Calculated properties

compound, space group, system, method, remark, result
NiAl, R-3m, "(11-20) surface, 8.2 Å film", GGA-PBE, -, mean distance to the nearest neighbour 2.455 Å; distance between the film's outermost nuclei 6.938 Å; shortest distance between two atoms 2.367 Å
(10-11) hexagonal zinc metatitanate surface, -, slab thickness = 8.4 Å, GGA-PBEsol, -, mean distance to the nearest neighbour 1.856 Å; distance between the film's outermost nuclei 7.855 Å; shortest distance between two atoms 1.740 Å
SnGeTeSe3, -, sheet, GGA-PBEsol, -, mean distance to the nearest neighbour 2.644 Å; height between the outermost atoms 3.347 Å; lattice constant a 3.673 Å; lattice constant b 6.596 Å; mean distance from Se to its 3 nearest neighbours 2.646 Å; mean distance from Te to its 3 nearest neighbours 2.849 Å
(110) antifluorite disodium selenide surface, -, slab thickness = 14.5 Å, DFT-LDA, -, theoretical smallest direct gap 1.977 eV
Pt-Cu compound PtCu4, -, "(001) slab, ~13 Å slab cut parallel to the {110} planes of the cubic parent structure", GGA-PBE, -, theoretical band gap 0.00 eV
hexagonal hafnium molybdenum nitride (HfMoN2), P-6m2, "Zr dopant on a Hf site (ZrHf), site fraction 1/9", r²SCAN, -, lattice constant a 2.949 Å; lattice constant c 5.806 Å; mean distance from the doped site to its 6 nearest neighbours 2.333 Å; change in volume per atom 0.251 %
rhombohedral CdS3SeZn3, R3m, "Sb dopant on a Cd site (SbCd), site fraction 1/4", GGA-PBEsol, -, lattice constant a 7.906 Å; lattice constant c 9.568 Å; mean distance from the doped site to its 4 nearest neighbours 2.730 Å; change in volume per atom 1.276 %
LaAuGe, P63mc, "(11-20) surface, 9.0 Å film", WC, doubtful: it includes the strain energy of another functional's geometry, surface energy 1.40 J/m²
rock-salt YSb, Fm-3m, "La substituting for Y, 1 in 16", GGA-PBEsol, -, substitution energy 0.01 eV
(100) orthorhombic GeO4Sn surface, Cmmm, slab thickness = 6.5 Å, RPBE, -, ionization potential 7.99 eV
ZnS (zinc monosulfide), -, "(110) slab, approximately 10 Å thick", HSE06+D3(BJ), -, ionization potential 6.74 eV
double perovskite tricalcium tungstate, -, "Cl dopant on an O site (ClO) (site 3 of 3), doped with 8.33% chlorine", r²SCAN+rVV10, -, net spin moment of the cell 1 μB; largest spin moment on one atom 0.678 μB